DFT results

single titanium adatom at a close-packed step of Al(100); r2SCAN+rVV10 (remark: the adatom is metastable, as it's lower once it enters or rearranges the surface); closest Al contact distance at the base of the step: 2.68 Å; Hirshfeld local magnetic moment magnitude at the bottom of the step: 1.83 μ_B